Simulation summary

| compound | space group | system | theory | remark | result |
|---|---|---|---|---|---|
| gaseous YCl2(NHtBu) | - | name: (tert-butylamido)dichloroyttrium | binary-encounter-Bethe (BEB) theory on Hartree-Fock orbitals with an ωB97M-V threshold | not checked against measurements | electron-impact TICS at 70 eV 22.7 Å²; electron-impact TICS at 100 eV 22.1 Å²; electron-impact TICS at 200 eV 17.5 Å²; electron-impact TICS at 500 eV 10.2 Å²; electron-impact TICS at 1000 eV 6.15 Å² |
| Ge(111):Br (1 Br per top Ge) | - | etch step (*Ge)3GeBr + HF(g) → (*Ge)2GeBrF + *GeH (HF breaking the Ge-Ge back bond), 1.25 nm² cell | r2SCAN+rVV10 | not checked against measurements | adsorption energy E_ads before reaction (negative = exothermic) -0.22 eV; energy of reaction from isolated reactants to product at the most favorable site sampled 1.17 eV |
| otherwise H-terminated Si(110) | - | reaction Ge2H6(g) → Ge2H5* + H* (dissociative adsorption) at two top atoms that face each other across a trough (bare Si and bare Si), 1.25 nm² cell | transition-state theory on r2SCAN+rVV10 | this method missed its lab check on barriers; a barrierless path may exist | log10 of the reaction rate per free site in s⁻¹ from the gas at 1 Torr and 400 °C 2.8; log10 of the reaction rate per free site in s⁻¹ from the gas at 1 Torr and 600 °C 2.5; log10 of the reaction rate per free site in s⁻¹ from the gas at 1 Torr and 800 °C 2.4; log10 of the reaction rate per free site in s⁻¹ from the gas at 1 Torr and 1000 °C 2.3; log10 of the rate constant in s⁻¹ from the adsorbed state at 400 °C 12.0; log10 of the rate constant in s⁻¹ from the adsorbed state at 600 °C 12.1 |
| CH3CH(CH3)OH* dissociation to CH3CH(CH3)O* and H* on the Mo(110) surface with 2.3 preadsorbed EtCp ligands per nm² | - | 1.75 nm² cell | harmonic transition-state theory on optB88-vdW//rev-vdW-DF2 | the same calculation in rev-vdW-DF2 missed its lab check on clean surfaces' barriers; may be too fast, as any rise to the separated fragments isn't counted | log10 of the rate constant of the forward reaction in s⁻¹ at 200 °C 11.2; log10 of the rate constant of the forward reaction in s⁻¹ at 300 °C 11.5; log10 of the rate constant of the forward reaction in s⁻¹ at 400 °C 11.7 |
| rutile germanium dioxide | - | vanadium dopant on a Ge site, charge -1, spin 1, about D2h symmetry, nucleus: Ge with 6 O at 1.84 to 1.93 Å, 2.87 Å from the atom with the most spin, mean of 2 alike | r2SCAN on HSE06 geometries | - | ⁷³Ge quadrupolar coupling constant -23.5 MHz; net spin within the atom's Voronoi cell 0.010 electrons |
| amorphous HfO2 with 6.7 OH per nm² | - | surface Hf atom (bonded to 6 O, and to Cl of the adsorbate; 1.4 Å below the adsorbate-free surface's top heavy atom) beside intact adsorbed NbCl5, coverage 0.84 per nm² | HSE06 ΔSCF on r2SCAN+rVV10 geometries | its lab check passed, but had no case like this; one small patch, and a learned potential made the glass; its calibration, in a metal, may not carry over; a bond of the surface opens; less sure for a transition metal in a compound | E_B(Hf 4f7/2) (adsorbate-free surface E_vac = 0, calibrated to one experimental line) 21.32 eV |
| Y2O3 (yttrium oxide) | Ia-3 | bixbyite-type structure, in shear on (011) along [100], other stresses relaxed | DFT-PBEsol | - | shear force per unit deformed area at 21% shear strain 13.4 GPa; shear force per unit deformed area at 22.8% shear strain 13.8 GPa; shear force per unit deformed area at 24.5% shear strain 13.5 GPa |
| O-modified Al(111) (10.9 O nm⁻² added to the bare surface) | - | recoil ejection of Al from the surface, kick along the outward normal to the Al atom, which has 9 Al-Al and 3 Al-O bonds to the surface and lies 0.68 Å below the highest atom, 0.83 nm² cell at 0 K, one trajectory after a recoil of 9.519 eV | r2SCAN molecular dynamics | - | outward normal displacement of Al at t = 6.62 fs 0.54 angstrom; outward normal displacement of Al at t = 13.46 fs 1.08 angstrom; outward normal displacement of Al at t = 19.24 fs 1.53 angstrom; outward normal displacement of Al at t = 26.53 fs 2.06 angstrom; outward normal displacement of Al at t = 33.54 fs 2.51 angstrom; outward normal displacement of Al at t = 43.32 fs 3.04 angstrom |
| Ni2Al3 | P-3m1 | Ag dopant on an Al site, the lowest of the inequivalent sites | DFT-r2SCAN | - | Ag Bader charge -0.69 e; Ag magnetic moment 0 μB; trace of the relaxation volume tensor 3.8 Å3; nearest Ag–Ni separation 2.54 angstrom; nearest Ag–Al separation 2.66 angstrom |
| cubic boron nitride | - | native B interstitial, net spin 0 μB at charge +1 and 1 μB at charge 0, in a metastable form at charge 0 | DFT-HSE06 | such values missed their lab check | spectral width of the emission at T = 0 K (e⁻ capture, initial q = +1) 0.46 eV; luminescence band width at 0 K for capture of a hole by the defect with charge 0 0.70 eV |
| amorphous phase of In-Ga-Zn-O with 10:1:1 cation stoichiometry | - | In atom (bonded to 6 O; 2.72 Å from the defect) at interstitial H (charge +1; as a hydroxyl; nearest metals In at 2.4 Å, In at 2.6 Å, In at 2.7 Å, In at 2.8 Å and In at 3.1 Å) | DFT-r2SCAN | not checked against measurements; a learned potential made the glass; without the cell's charged background, about 0.2 eV higher per unit of positive charge; with the core hole its sign may differ | initial-state In 1s binding energy relative to the average for indium in the defect-free film 0.02 eV; initial-state indium 1s core-electron binding energy minus that of the same atom without the defect 0.14 eV |
| IrSi (iridium monosilicide) | Pnma | solute Sn atoms, rich limits set by the pure elements or spontaneous vacancies, ignoring other compounds | PBEsol on r2SCAN geometries | not checked against measurements | Q_int (equilibrium, Ir-rich, from the most stable site) 5.12 eV; Q_int (equilibrium, Si-rich, from the most stable site) 4.31 eV |